DFT results

At the HSE06 level, rhombohedral Bi2 Na4 Zn1 (space group R-3m) shows a density of 3.962 g/cm³, a mean distance to the nearest neighbour of 2.966 Å, a lattice constant a of 5.503 Å, a lattice constant c of 27.58 Å and a mean distance from the Bi site to its first shell of neighbours of 2.570 Å.
According to PBEsol, rhombohedral ordered Cs0.25Rb0.75GdO2 (space group R-3m) has a density of 6.743 g/cm³, a mean distance to the nearest neighbour of 2.485 Å, a lattice constant a of 7.054 Å, a lattice constant c of 19.65 Å and a mean distance from the O site to its 3 nearest neighbours of 2.338 Å.
According to PBEsol, hexagonal Al1 Pt1 V1 (space group P63/mmc) (spins alternating (10-10) planes) has a density of 10.71 g/cm³ and a mean distance to the nearest neighbour of 2.535 Å.
At the r²SCAN level, orthorhombic Ni4 Pd1 Pt1 Ru2 (space group Pmm2) shows a density of 12.25 g/cm³, a mean distance to the nearest neighbour of 2.537 Å, a lattice constant a of 3.682 Å, a lattice constant b of 3.745 Å, a lattice constant c of 7.256 Å and a mean distance from the Ru site to its 12 nearest neighbours of 2.607 Å.
According to r²SCAN, cubic Cd1 S4 Sn3 (space group P-43m) has a density of 3.897 g/cm³, a mean distance to the nearest neighbour of 2.665 Å, a lattice constant a of 6.336 Å and a mean distance from the Sn site to its 4 nearest neighbours of 2.801 Å.
In experiments on MgTiO3 (R-3), the density is 3.85 g/cm³. According to r²SCAN, orthorhombic perovskite MgTiO3 (space group Pnma) has a density of 4.057 g/cm³, a mean distance to the nearest neighbour of 1.971 Å, a lattice constant a of 5.271 Å, a lattice constant b of 7.407 Å, a lattice constant c of 5.040 Å and a mean distance from the Mg site to its 8 nearest neighbours of 2.309 Å.
According to r²SCAN, orthorhombic Cu1 In5 Ni2 (space group Imm2) has a density of 7.960 g/cm³, a mean distance to the nearest neighbour of 2.715 Å, a lattice constant a of 3.074 Å, a lattice constant b of 4.214 Å, a lattice constant c of 24.32 Å and a mean distance from the In site to its 12 nearest neighbours of 3.132 Å.
At the r²SCAN level, monoclinic Bi1 Pd8 Sn2 (space group C2/m) shows a density of 11.53 g/cm³, a mean distance to the nearest neighbour of 2.682 Å, a lattice constant a of 14.75 Å, a lattice constant b of 4.116 Å, a lattice constant c of 6.472 Å and a β of the conventional cell of 108.1 °.
According to HSE06, monoclinic Ca1 K2 Se4 Zr1 (space group P2/m) has a density of 3.877 g/cm³, a mean distance to the nearest neighbour of 2.883 Å, a lattice constant a of 7.228 Å, a lattice constant b of 4.099 Å, a lattice constant c of 7.940 Å and a β of the conventional cell of 106.9 °.
According to r²SCAN, tetragonal B2 Ir1 Pd1 Sc1 (space group I-4m2) has a density of 9.916 g/cm³, a mean distance to the nearest neighbour of 2.199 Å, a lattice constant a of 3.754 Å, a lattice constant c of 8.680 Å and a mean distance from the Pd site to its 4 nearest neighbours of 2.256 Å.
According to PBEsol, monoclinic S1 Se5 Sn5 (space group Cm) has a density of 5.843 g/cm³, a mean distance to the nearest neighbour of 2.813 Å, a lattice constant a of 7.107 Å, a lattice constant b of 12.20 Å, a lattice constant c of 7.102 Å and a β of the conventional cell of 109.6 °.
At the r²SCAN level, FeRhIr4 (space group Amm2) shows a density of 18.44 g/cm³, a mean distance to the nearest neighbour of 2.689 Å, a lattice constant a of 4.379 Å, a lattice constant b of 8.125 Å, a lattice constant c of 4.695 Å and a mean distance from the Ir site to its 12 nearest neighbours of 2.700 Å.
In experiments on Ge1 Pb1 S3 (monoclinic, P21/c), the density is 5.05 g/cm³. At the r2SCAN+rVV10 level, trigonal Ge1 Pb1 S3 (space group P-31m) shows a density of 5.168 g/cm³, a mean distance to the nearest neighbour of 2.343 Å, a lattice constant a of 6.549 Å, a lattice constant c of 6.505 Å and a mean distance from the Pb site to its 6 nearest neighbours of 2.876 Å.
According to r²SCAN, orthorhombic Ag1 Cu1 Sn1 Te4 Zn1 (space group Aem2) has a density of 5.910 g/cm³, a mean distance to the nearest neighbour of 2.621 Å, a lattice constant a of 8.849 Å, a lattice constant b of 8.872 Å and a lattice constant c of 12.40 Å.
At the PBEsol level, tetragonal Fe1 Pb4 S2 Te3 (space group I4mm) shows a density of 7.869 g/cm³, a mean distance to the nearest neighbour of 2.826 Å, a lattice constant a of 4.313 Å, a lattice constant c of 30.21 Å and a mean distance from the Fe site to its 6 nearest neighbours of 2.888 Å.
Experiment gives Al1 Cu1 Si1 Te4 (tetragonal) a density of 4.86 g/cm³ (calculated from X-ray cell). According to HSE06, tetragonal Al1 Cu1 Si1 Te4 (space group I-4) has a density of 5.009 g/cm³, a mean distance to the nearest neighbour of 2.552 Å, a lattice constant a of 6.092 Å, a lattice constant c of 11.24 Å and a mean distance from the Al site to its 4 nearest neighbours of 2.632 Å.
At the r²SCAN level, Ca3HfGeO7 (space group I4mm) shows a density of 5.290 g/cm³, a mean distance to the nearest neighbour of 2.038 Å, a lattice constant a of 3.952 Å, a lattice constant c of 19.42 Å and a mean distance from the Ca site to its first shell of neighbours of 2.698 Å.
At the r2SCAN+rVV10 level, monoclinic ordered SnSe0.25S0.75 (space group Pm) shows a density of 5.412 g/cm³ and a mean distance to the nearest neighbour of 2.648 Å.
According to r²SCAN, rhombohedral Cu1 Ga4 Ru3 (space group R-3m) has a density of 9.992 g/cm³, a mean distance to the nearest neighbour of 2.552 Å, a lattice constant a of 4.240 Å, a lattice constant c of 20.68 Å and a mean distance from the Cu site to its 14 nearest neighbours of 2.751 Å.
At the r²SCAN level, tetragonal K1 Sc1 Se2 (space group P4/mbm) shows a density of 3.507 g/cm³, a mean distance to the nearest neighbour of 2.835 Å, a lattice constant a of 7.893 Å, a lattice constant c of 3.679 Å and a mean distance from the Sc site to its 4 nearest neighbours of 2.625 Å.
At the r²SCAN level, hexagonal C1 In1 Y2 (space group P63/mmc) shows a density of 5.503 g/cm³, a mean distance to the nearest neighbour of 2.720 Å, a lattice constant a of 3.612 Å, a lattice constant c of 16.27 Å and a mean distance from the In site to its 12 nearest neighbours of 3.518 Å.
At the r²SCAN level, Hg2PbS3 (space group P-3m1) shows a density of 8.571 g/cm³, a mean distance to the nearest neighbour of 2.812 Å, a lattice constant a of 4.025 Å, a lattice constant c of 9.730 Å and a mean distance from the Hg site to its 6 nearest neighbours of 2.790 Å.
According to HSE06, Na3Ag3As2 (space group R-3m) has a density of 4.741 g/cm³, a mean distance to the nearest neighbour of 2.776 Å, a lattice constant a of 5.684 Å, a lattice constant c of 20.37 Å and a mean distance from the As site to its 3 nearest neighbours of 2.556 Å.
According to PBEsol, Cu2HgSiSeTe3 (space group P1) has a density of 6.436 g/cm³, a mean distance to the nearest neighbour of 2.477 Å, a lattice constant a of 7.206 Å, a lattice constant b of 7.240 Å, a lattice constant c of 8.515 Å and a mean distance from the Cu site to its first shell of neighbours of 2.729 Å.